According to r2SCAN+rVV10, the ligand transfer F* + HCl → Cl* + HF, which hands Cl to a top Sc atom (originally bonded to 6 F) on ScF<sub>3</sub> (100) facet at its site of sixfold coordination (A = 1.62 nm² per surface cell) has a Bader charge of the reacting Sc atom at the transition state of 2.27 e, a Bader charge of the reacting F atom at the transition state of -0.77 e, a Bader charge of the reacting H atom at the transition state of 0.47 e and a Bader charge of the reacting Cl atom at the transition state of -0.44 e.